Calculated properties

Formula; System; Functional; Remark; Result
amorphous indium gallium zinc oxide with an atomic ratio of In:Ga:Zn = 1:4:1; O atom (bonded to 3 Ga at 1.83 to 2.01 Å), no defects, quench #2; r2SCAN with semicore states; "such values missed their lab check; a learned potential made the glass"; NQCC C_Q for ¹⁷O 4.72 MHz
t-Hf0.5Zr0.5O2 (112) slab in vacuum (P42/nmc, 8 cation layers); orientation referred to a 3.6 Å × 3.6 Å × 5.2 Å cell, cation planes alternately Hf and Zr, 3 surface O replaced 1:1 with NH per 37 Å² on each face; LDA on r2SCAN+rVV10 geometries; not checked against measurements; "γ_surf (mean of both faces, relative to the crystal and free NH3 and H2O at 0 K) 2.88 J m⁻²; formation energy relative to bulk monoclinic P21/c and gas-phase NH3 and H2O at 0 K 909.2 meV per cation; polymorph energy of the bulk from which the slab was cut, measured from the monoclinic (P21/c) bulk 84.7 meV per cation"
MnP-type rhodium silicide; crystal structure from r2SCAN, cell edges b, a, c in order of increasing length; HSE06 + Boltzmann transport with a constant mean free path; not checked against measurements; "transverse orbital magnetoresistance ratio averaged over three axes for field times mean free path of 100 T nm 2.9 %; transverse orbital magnetoresistance ratio averaged over three axes for field times mean free path of 1000 T nm 76 %; orbital contribution to the longitudinal magnetoresistance at Bλ = 100 T nm, averaged over x, y and z 1.7 %; orbital contribution to the longitudinal magnetoresistance at Bλ = 1000 T nm, averaged over x, y and z 32 %"
amorphous indium gallium zinc oxide with an atomic ratio of In:Ga:Zn = 3:1:1; "O atom (bonded to 4 In; 3.39 Å from the defect) at interstitial H (charge +1; as a hydroxyl; nearest metals Zn at 2.4 Å, In at 2.6 Å, Ga at 2.7 Å, In at 3.1 Å and In at 3.1 Å)"; LAK on r2SCAN geometries; "such values missed their lab check; a learned potential made the glass"; NQCC C_Q for ¹⁷O -1.85 MHz